Simulation summary

Compound, Symmetry, System, Theory, EA [eV]
ZnSb2O6, P42/mnm, "(001) surface, 14.0 Å film", DFT-PBEsol, 6.45